Formula & Space group & Method & Result \\
\hline
Cu6AuGe2 & Immm & DFT (r2SCAN) & field gradient Vzz (Au) -14.6 ×10²¹ V/m²; field gradient's asymmetry (Au) 0.33; quadrupole coupling size (Au) 194 MHz; highest NQR line (Au) 98.5 MHz \\
Mg3Au2 & P-3m1 & DFT (r2SCAN) & field gradient Vzz (Au) -6.61 ×10²¹ V/m²; field gradient's asymmetry (Au) 0.00; quadrupole coupling size (Au) 87.4 MHz; highest NQR line (Au) 43.7 MHz \\
Ni6AuZn2 & C2/m & DFT (r2SCAN) & field gradient Vzz (Au) -8.09 ×10²¹ V/m²; field gradient's asymmetry (Au) 0.49; quadrupole coupling size (Au) 107 MHz; highest NQR line (Au) 55.7 MHz \\
Ti$_2$Pt$_2$In & P4/mbm & DFT (r2SCAN) & field gradient Vzz (Pt) 16.7 ×10²¹ V/m²; field gradient's asymmetry (Pt) 0.99 \\
Hf$_3$Zr$_3$IrSb$_2$ & P-62m & DFT (r2SCAN) & field gradient Vzz (Ir) 42.4 ×10²¹ V/m²; field gradient's asymmetry (Ir) 0.00; quadrupole coupling size (Ir) 836 MHz; highest NQR line (Ir) 418 MHz \\
Ca$_3$Au$_2$Bi$_2$ & Cmmm & r2SCAN+rVV10 & field gradient Vzz (Au) 35.2 ×10²¹ V/m²; field gradient's asymmetry (Au) 0.27; quadrupole coupling size (Au) 465 MHz; highest NQR line (Au) 235 MHz \\
LiAuS & Fddd & DFT (r2SCAN) & field gradient Vzz (Au) -48.5 ×10²¹ V/m²; field gradient's asymmetry (Au) 0.26 \\
Y$_3$AuS$_6$ & P-1 & DFT (r2SCAN) & field gradient Vzz (Au) 17.9 ×10²¹ V/m²; field gradient's asymmetry (Au) 0.18; quadrupole coupling size (Au) 236 MHz; highest NQR line (Au) 119 MHz \\
WPd2Au & P4/mmm & DFT (r2SCAN) & field gradient Vzz (W) 4.13 ×10²¹ V/m² \\
LaSc2MgPt2 & P-3m1 & DFT (r2SCAN) & field gradient Vzz (Pt) 22.7 ×10²¹ V/m²; field gradient's asymmetry (Pt) 0.00 \\
Rh5Pt & P4/mmm & DFT (r2SCAN) & field gradient Vzz (Pt) 1.99 ×10²¹ V/m²; field gradient's asymmetry (Pt) 0.00 \\
Y$_2$IrGa$_3$ & P6$_3$/mmc & DFT (r2SCAN) & field gradient Vzz (Ir) 12.4 ×10²¹ V/m²; field gradient's asymmetry (Ir) 0.00; quadrupole coupling size (Ir) 245 MHz; highest NQR line (Ir) 123 MHz \\
K$_4$CuAuSb$_2$ & C2/m & r2SCAN+rVV10 & field gradient Vzz (Au) -48.3 ×10²¹ V/m²; field gradient's asymmetry (Au) 0.05; quadrupole coupling size (Au) 638 MHz; highest NQR line (Au) 319 MHz \\
L12 AgAu3 & Pm-3m & DFT (r2SCAN) & field gradient Vzz (Au) -4.25 ×10²¹ V/m²; field gradient's asymmetry (Au) 0.00; quadrupole coupling size (Au) 56.2 MHz; highest NQR line (Au) 28.1 MHz \\
Ru$_3$IrGa$_4$ & Pmmm & DFT (r2SCAN) & field gradient Vzz (Ir) 8.45 ×10²¹ V/m²; field gradient's asymmetry (Ir) 0.21; quadrupole coupling size (Ir) 167 MHz; highest NQR line (Ir) 84.0 MHz \\
Ir$_2$MnGa & P4/mmm & DFT (r2SCAN) & field gradient Vzz (Ir) -1.35 ×10²¹ V/m²; field gradient's asymmetry (Ir) 0.48; quadrupole coupling size (Ir) 26.6 MHz; highest NQR line (Ir) 13.8 MHz \\